At the r2SCAN+rVV10 level, Mo(CO)6 adsorbed on a full inhibitor layer of methanethiol (bound by MeSH + OH* → CH3S* + H2O; 4.5 per nm²), less one molecule per cell, on amorphous Al2O3 with 7.2 OH per nm² (1.11 nm² cell) (remark: not checked against measurements; includes a rearrangement of the surface; one patch of a glass that a learned potential made; the slab has a lower form) shows a molecular adsorption energy, E(surface + molecule) − E(surface) − E(molecule) of -0.71 eV. According to rev-vdW-DF2//r2SCAN+rVV10, (ethylcyclopentadienyl)(pyrrolyl)ruthenium adsorbed on a full inhibitor layer of acetylacetone (enol) (bound by Hacac → C5H7O2* + ½ H2; 2.5 per nm²), less one molecule per cell, on clean (0001) surface of ruthenium (lateral cell area: 1.57 nm²) (remark: not checked against measurements) has a molecular adsorption energy, E(surface + molecule) − E(surface) − E(molecule) of -1.14 eV. At the optB88-vdW//r2SCAN+rVV10 level, MoO2Cl2 adsorbed on a full inhibitor layer of aniline (bound by aniline → C6H6N* + ½ H2; 2.0 per nm²), less one molecule per cell, on clean (110) surface of tungsten (lateral cell area: 1.48 nm²) (remark: not checked against measurements) shows a molecular adsorption energy, E(surface + molecule) − E(surface) − E(molecule) of -4.53 eV. At the optB88-vdW//r2SCAN+rVV10 level, HfCl4 adsorbed on a full inhibitor layer of aniline (bound by aniline → C6H6N* + H*; 4.5 per nm²) on pristine C54-TiSi2(001) (lateral cell area: 1.57 nm²) (remark: not checked against measurements; the slab has a lower form) shows a molecular adsorption energy, E(surface + molecule) − E(surface) − E(molecule) of -0.49 eV. According to ωB97M-V//r2SCAN+rVV10, tetrakis(dimethylamido)hafnium adsorbed on a full inhibitor layer of (dimethylamino)trimethylsilane (bound by SiMe3(NMe2) + H* → SiC3H9* + C2H7N; 2.0 per nm²), less one molecule per cell, on β-Si3N4(0001) with 6.0 OH and 6.0 NH per nm² (1.50 nm² cell) (remark: not checked against measurements; the slab has a lower form) has a molecular adsorption energy, E(surface + molecule) − E(surface) − E(molecule) of -1.41 eV. At the rev-vdW-DF2//r2SCAN+rVV10 level, bis(ethylcyclopentadienyl)ruthenium adsorbed on a full inhibitor layer of chlorotrimethylsilane (bound by SiMe3Cl → SiC3H9* + Cl*; 2.2 per nm²) on pristine (100) surface of TiN (lateral cell area: 1.78 nm²) (remark: not checked against measurements) shows a molecular adsorption energy, E(surface + molecule) − E(surface) − E(molecule) of -0.71 eV. At the r2SCAN+rVV10 level, butanethiol adsorbed on Ru(0001) surface covered by disordered RuO2 with 3.8 OH/nm² (Ru native-oxide model) (lateral cell area: 1.57 nm²) (remark: not checked against measurements; one patch of a glass that a learned potential made) shows a molecular adsorption energy, E(surface + molecule) − E(surface) − E(molecule) of -1.75 eV. At the optB88-vdW//r2SCAN+rVV10 level, RuO4 adsorbed on a full inhibitor layer of butanethiol (bound by BuSH → C4H9S* + ½ H2; 6.1 per nm²), less one molecule per cell, on clean (111) surface of copper (lateral cell area: 1.48 nm²) (remark: not checked against measurements; its electronic state is in doubt) shows a molecular adsorption energy, E(surface + molecule) − E(surface) − E(molecule) of -2.56 eV.